When orthorhombic LaNi2Au (space group Pmma) is calculated with r²SCAN, the interband ε2 (3 eV) is 12 and the interband ε2 (5 eV) is 7.4. We ran r²SCAN on tetragonal W2Rh9Cu (space group P4/mmm) and found that its colour CIELAB (L*) is 87, its colour CIELAB (a*) is -2, its colour CIELAB (b*) is 1 and its colour CIELAB (C*) is 2.